(0001) Al$_{0.25}$Ga$_{0.75}$N capped with Al$_{2}$O$_{3}$, added S atom (bonded to 3 Ga at 2.27 to 2.28 Å; 0.5 Å into the Al0.25Ga0.75N from the interface at the N face (000-1) of Al0.25Ga0.75N) at an N dangling bond (backed by three Ga) with S in place of the N (charge 0; 0.5 Å into the Al0.25Ga0.75N from the interface at the N face (000-1) of Al0.25Ga0.75N) in a stack; HSE06 ΔSCF (remark: atoms' shifts narrowly missed their lab check; one small model of the interface; the glass has partly ordered); S 2p3/2 core-level energy below the Al$_{0.25}$Ga$_{0.75}$N valence band maximum, with one-point calibration to experiment: 160.03 eV
clean Al(111), S atom (in F3S, which has no bond to the surface; bonded to 3 F) of reacted SF6 (split into F3S (with no bond to the surface) and 3 × F (on Al)), 0.91 nm⁻² coverage; PBEsol ΔSCF on r²SCAN+rVV10 geometries (remark: its lab check passed, but had no case like this; other products may be lower; a charge-transfer final state, so the main line may lie higher); S 2p3/2 BE (vs. E$_{F}$, one-point calibration to experiment): 166.42 eV
(2×1)-reconstructed Ge(100) surface with one Ge–SH and one Ge–H per dimer, all Ge–SH on the same side of the row, surface S atom (bonded to H and Ge, and to Zn of the adsorbate; 0.2 Å below the adsorbate-free surface's top heavy atom) beside the adsorbed product of the step S-H* + ZnEt2 → S-ZnEt* + C2H6, 0.78 nm⁻² coverage; PBEsol ΔSCF on r²SCAN+rVV10 geometries (remark: its lab check passed, but had no case like this; the product may have lower forms); binding energy E$_{b}$ of the sulfur 2p3/2 level with respect to the vacuum level of the surface without adsorbates (calibrated to one measured line): 167.61 eV
clean Co(0001), S atom (bonded to 3 O and C) of intact adsorbed MeSO3H, 1.19 nm⁻² coverage; PBEsol ΔSCF on r²SCAN+rVV10 geometries (remark: its lab check passed, but had no case like this; at best metastable, as a reacted form is lower); S 2p3/2 BE (vs. E$_{F}$, one-point calibration to experiment): 168.10 eV
zinc-blende ZnS(110), with one H2S for each top Zn, a third of them split into SH and H, surface S atom (bonded to H and Zn; accepting an H bond from N, donating an H bond to S; 0.3 Å above the adsorbate-free surface's top heavy atom) beside reacted HNMe2 (turned into C2H8N (with H from the slab, with no bond to the surface)), coverage 0.82 per nm²; HSE06 ΔSCF on r²SCAN+rVV10 geometries (remark: its lab check passed, but had no case like this; the surface is metastable, as it has a lower form; other products may be lower); binding energy E$_{b}$ of the sulfur 2p3/2 level with respect to the vacuum level of the surface without adsorbates (calibrated to one measured line): 166.57 eV; S 2p3/2 core-level shift with respect to the substrate line: 0.21 eV
SiO$_{2}$-covered Si(001) (model #3), added S atom (bonded to 1 H at 1.34 Å and 1 Si at 2.15 Å with an angle of 92°; 0.5 Å into the amorphous SiO2 from the interface) at a Si dangling bond (backed by three Si, a centre of the Pb family) with added SH (charge 0; 0.3 Å into the amorphous SiO2 from the interface) in a stack; r²SCAN ΔSCF on HSE06 geometries (remark: atoms' shifts narrowly missed their lab check; one small model of the interface); S 2p3/2 BE (vs. Si VBM, calibrated to one measured peak): 162.14 eV
hydroxyl-terminated bixbyite Y$_{2}$O$_{3}$(111) with 3.1 bridging OH groups per square nanometer, S atom (in C2H5S; bonded to C, and to 2 Y of the surface) of reacted EtSH (split into C2H5S (on Y) and H (on O)), 0.52 nm⁻² coverage; HSE06 ΔSCF on r²SCAN+rVV10 geometries (remark: its lab check passed, but had no case like this; other products may be lower); binding energy E$_{b}$ of the sulfur 2p3/2 level with respect to the vacuum level of the surface without adsorbates (calibrated to one measured line): 165.31 eV